{"formula": "Ag2CsF12Fe3", "sg": "P1", "xc": "r²SCAN, by a search for non-collinear orders", "net moment with spins free to turn [μB per formula unit]": 0.57}
{"formula": "ErMn2Ge2", "sg": "I4/mmm", "xc": "r²SCAN, by a search for non-collinear orders", "remark": "4f moments left out", "net moment with spins free to turn [μB per formula unit]": 4.58}
{"formula": "NiAl2(P2S6)S2", "sg": "C2/m", "xc": "r²SCAN+rVV10, by a search for non-collinear orders", "net moment with spins free to turn [μB per formula unit]": 0.00}
{"formula": "MnNi4Be2Ga", "sg": "P4/mmm", "xc": "LDA, by a search for non-collinear orders", "net moment with spins free to turn [μB per formula unit]": 0.00}
{"formula": "Fe2O3", "sg": "P-6m2", "xc": "r²SCAN+U, by a search for non-collinear orders", "net moment with spins free to turn [μB per formula unit]": 0.00}
{"formula": "Ba2KMoNb2O9", "sg": "P-3m1", "xc": "r²SCAN, by a search for non-collinear orders", "net moment with spins free to turn [μB per formula unit]": 0.00}
{"formula": "LaO6TaTc", "sg": "C2/m", "xc": "r²SCAN, by a search for non-collinear orders", "net moment with spins free to turn [μB per formula unit]": 0.00}
{"formula": "Ba2Fe6O11", "sg": "P-6", "xc": "r²SCAN+U, by a search for non-collinear orders", "net moment with spins free to turn [μB per formula unit]": 0.00}
{"formula": "B2MnOs2", "sg": "P-3m1", "xc": "LDA, by a search for non-collinear orders", "net moment with spins free to turn [μB per formula unit]": 0.00}
{"formula": "CsFe12LaO20", "sg": "F23", "xc": "r²SCAN+U, by a search for non-collinear orders", "net moment with spins free to turn [μB per formula unit]": 0.00}
{"formula": "GeLi2Mn2O5", "sg": "Cmc21", "xc": "r²SCAN+U, by a search for non-collinear orders", "net moment with spins free to turn [μB per formula unit]": 0.00}
{"formula": "FeH4KO14P4", "sg": "P-1", "xc": "r²SCAN+U+rVV10, by a search for non-collinear orders", "net moment with spins free to turn [μB per formula unit]": 0.00}
{"formula": "Fe2MgO4", "sg": "I-43d", "xc": "r²SCAN, by a search for non-collinear orders", "net moment with spins free to turn [μB per formula unit]": 0.00}
{"formula": "Mn3Ni", "sg": "P-4m2", "xc": "r²SCAN, by a search for non-collinear orders", "net moment with spins free to turn [μB per formula unit]": 0.00}
{"formula": "Cu3FeO9RhSc3", "sg": "P3m1", "xc": "r²SCAN+U, by a search for non-collinear orders", "net moment with spins free to turn [μB per formula unit]": 0.00}
{"formula": "Mn3Pd", "sg": "P-4m2", "xc": "LDA, by a search for non-collinear orders", "net moment with spins free to turn [μB per formula unit]": 0.00}
{"formula": "AsFeScTe", "sg": "P3m1", "xc": "r²SCAN, by a search for non-collinear orders", "net moment with spins free to turn [μB per formula unit]": 0.00}
{"formula": "MgFe2Ni3Sb3", "sg": "Imm2", "xc": "r²SCAN, by a search for non-collinear orders", "net moment with spins free to turn [μB per formula unit]": 6.62}
{"formula": "Fe3NaO9Pd2", "sg": "R-3c", "xc": "r²SCAN+U, by a search for non-collinear orders", "net moment with spins free to turn [μB per formula unit]": 0.00}
{"formula": "Mn2Sc2SiF6", "sg": "Fd-3m", "xc": "r²SCAN+U, by a search for non-collinear orders", "net moment with spins free to turn [μB per formula unit]": 10.00}
{"formula": "Cu3MnO4", "sg": "P-43m", "xc": "r²SCAN+U, by a search for non-collinear orders", "net moment with spins free to turn [μB per formula unit]": 2.00}
{"formula": "CoMnSc2O6", "sg": "P31m", "xc": "r²SCAN+U, by a search for non-collinear orders", "net moment with spins free to turn [μB per formula unit]": 0.00}
{"formula": "C2CuF12Fe2O4Sn", "sg": "C2/c", "xc": "r²SCAN+rVV10, by a search for non-collinear orders", "net moment with spins free to turn [μB per formula unit]": 3.67}
{"formula": "Ba6Cr2K2O24Ru4TiZr", "sg": "C2/m", "xc": "r²SCAN, by a search for non-collinear orders", "net moment with spins free to turn [μB per formula unit]": 3.51}